Simulation summary

Ba2MnTeSe2 [Pnma] / r2SCAN+rVV10 / Ba 5p electron count per atom (filled states) 6.0 / normalized first moment of the occupied Ba 5p projected density of states about the VBM -12.85 eV / Mn 3d electron count per atom (filled states) 5.4 / normalized first moment of the occupied Mn 3d projected density of states about the VBM -2.76 eV / Te 5s electron count per atom (filled states) 1.8 / normalized first moment of the occupied Te 5s projected density of states about the VBM -10.32 eV
Cs2LiScBr6 [R-3m] / r2SCAN+rVV10 / mean Cs Bader volume 37.6 Å^3 / mean Li Bader volume 3.8 Å^3 / mean Sc Bader volume 10.2 Å^3 / mean Br Bader volume 37.5 Å^3
La6As3TeS2 [C2/m] / r2SCAN+rVV10 / absorption cross section per unit volume of a small sphere in water from 400 to 700 nm 9.1 μm²/μm³ / absorption cross section per unit volume of a small sphere in water from 700 to 1350 nm 22 μm²/μm³
AgCuF3 [C2/m] / r2SCAN meta-GGA / Pugh ratio (K/G) 4.01 / longitudinal acoustic velocity 3.58 km s⁻¹ / transverse acoustic velocity 1.55 km s⁻¹ / Debye sound velocity vD 1.75 km s⁻¹ / characteristic Debye temperature Θ 222 K / κph,min 0.68 W/(m·K)
Cu2FeInS4 [I-42m] / r2SCAN meta-GGA / average Cu Bader charge 0.57 e / average Fe Bader charge 1.19 e / average In Bader charge 1.33 e / average S Bader charge -0.91 e
Sr2NiN2 [I4/mmm] / r2SCAN meta-GGA / ab-plane hole mass 4.3 m_e / effective hole mass along the crystallographic c axis 19 m_e
La5O4(TeO3)2Br3 [C2/m] / r2SCAN meta-GGA / energy above hull (E_hull) 0.0 meV per atom / cohesive energy 5.66 eV per atom / crystal density 5.66 g/cm³ / formation energy E_f calculated with spin–orbit coupling (SOC) -2.826 eV per atom
NaCe(CO3)2 [Pmc21] / r2SCAN+U shifted to the HSE06 gap / real part of the refractive index for E ∥ a at 589 nm 1.71 / b-axis refractive index at 589 nm 1.69 / nc(589 nm) 1.59
Ti3Pt4In [Pmma] / r2SCAN meta-GGA / calculated band gap 0.00 eV
C12H12BrP [C2/m] / r2SCAN+rVV10 / slope of Eg versus pressure 3.2 meV/GPa / calculated bandgap volume deformation potential αV -0.03 eV / calculated change in the smallest direct energy gap per unit volumetric strain -0.03 eV / bulk modulus of elasticity 11.0 GPa
La2NiGa10 [I4/mmm] / r2SCAN meta-GGA / λ at the reflectance dip 440 nm / R at the reflectance dip 58 %
Ag2MnPdCl6 [R3] / r2SCAN+U shifted to the HSE06 gap / calculated excess of the optical onset over the energy gap 0.19 eV / optical absorption edge at 10 μm⁻¹ (direct transitions only) 2.48 eV / α_dir(589 nm) 0.00 per μm / theoretical maximum power conversion efficiency of a 0.5 μm thick solar cell from direct absorption 14.0 %
Sr2Au3Al4Si [P-4m2] / r2SCAN meta-GGA / main component Vzz of the EFG tensor at Sr 2.77 ×10²¹ V/m² / strontium electric field gradient (EFG) asymmetry parameter 0.78 / abs(CQ) for Sr 20.4 MHz / highest nuclear quadrupole resonance frequency of strontium 3.23 MHz / main component Vzz of the EFG tensor at Si -4.29 ×10²¹ V/m² / silicon electric field gradient (EFG) asymmetry parameter 0.00
Tl2Y4Cu4S9 [C2/m] / r2SCAN meta-GGA / Tl 6s electron count per atom (filled states) 1.9 / normalized first moment of the occupied Tl 6s projected density of states about the VBM -4.65 eV / Tl 6p electron count per atom (filled states) 0.9 / Y 4d electron count per atom (filled states) 1.9 / Cu 3d electron count per atom (filled states) 9.7 / normalized first moment of the occupied Cu 3d projected density of states about the VBM -1.99 eV
Ba4BiPO [I4mm] / r2SCAN+rVV10 / electron band mass 0.29 m_e
CrZn3 [Cmcm] / r2SCAN meta-GGA / mean Cr Bader volume 12.7 Å^3 / mean Zn Bader volume 14.7 Å^3
Tl5InO4 [C2/m] / r2SCAN+rVV10 / valence band DOS mass 2.0 m_e / VB effective density of states at 300 K 7.3e+19 cm^-3 / energy offset between the first and second valence bands 0.01 eV
MgHfIrPt [I-4m2] / r2SCAN meta-GGA / λ at the reflectance dip 400 nm / R at the reflectance dip 40 %
C14H26N4 [P-1] / r2SCAN+rVV10 / calculated lowest direct bandgap 2.69 eV
Mg4PdGa3 [Pmm2] / r2SCAN meta-GGA / compression modulus 61 GPa
Am2(C2O4)3·6H2O [P-1] / r2SCAN+rVV10 / C 2p electron count per atom (filled states) 1.5 / normalized first moment of the occupied C 2p projected density of states about the VBM -7.03 eV / O 2p electron count per atom (filled states) 4.7 / normalized first moment of the occupied O 2p projected density of states about the VBM -5.04 eV
PbCo2(HPO3)3 [Cm] / r2SCAN+U / energy separation to the next valence band of the same spin 0.06 eV
Ca5Ge2Te2 [Cmce] / r2SCAN+rVV10 / closest Ge–Ge contact distance 2.68 Å / first-neighbor distance r(Ca–Ge) 3.08 Å / first-neighbor distance r(Ca–Te) 3.19 Å
Ba2Ag2SbAs [P-6m2] / r2SCAN+rVV10 / ab-plane hole mass 0.13 m_e / effective hole mass along the crystallographic c axis 0.86 m_e
LiTlPbO4 [Imma] / r2SCAN meta-GGA / main component Vzz of the EFG tensor at Li 0.045 ×10²¹ V/m² / lithium electric field gradient (EFG) asymmetry parameter 0.79 / abs(CQ) for Li 0.044 MHz / highest nuclear quadrupole resonance frequency of lithium 0.024 MHz / main component Vzz of the EFG tensor at Tl 11.5 ×10²¹ V/m² / thallium electric field gradient (EFG) asymmetry parameter 0.92
RbNa2Fe3(P2O7)2Cl [C2/c] / r2SCAN+U / Pugh ratio (K/G) 1.72 / longitudinal acoustic velocity 5.69 km s⁻¹ / transverse acoustic velocity 3.26 km s⁻¹ / Debye sound velocity vD 3.62 km s⁻¹ / characteristic Debye temperature Θ 458 K / κph,min 1.2 W/(m·K)
Ni8PtB2 [C2/m] / r2SCAN meta-GGA / density of states at the Fermi level 0.79 per eV per atom
Zn2Ga3Al7 [P2/m] / r2SCAN meta-GGA / Zn 3d partial density of states at the Fermi level per eV per Zn atom 0.012 / Ga 4s partial density of states at the Fermi level per eV per Ga atom 0.11 / Ga 4p partial density of states at the Fermi level per eV per Ga atom 0.26 / Al 3p partial density of states at the Fermi level per eV per Al atom 0.23
Li4GeSe4 [Cmcm] / r2SCAN meta-GGA / c-axis electron effective mass 0.39 m_e / conduction-band effective mass along a 0.55 m_e / me*[010] 3.8 m_e
SnP7 [P21/c] / r2SCAN meta-GGA / cell volume per atom 22.2 A^3/atom
CaAgCrF6 [P-31c] / r2SCAN+U / VB effective density of states at 300 K 8.4e+20 cm^-3 / energy separation to the next valence band of the same spin 0.00 eV / energy spacing ΔE between the α- and β-spin valence-band tops 0.15 eV
TiNb2Ir [P42/mmc] / r2SCAN meta-GGA / average Ti Bader charge 1.13 e / average Nb Bader charge 0.67 e / average Ir Bader charge -2.47 e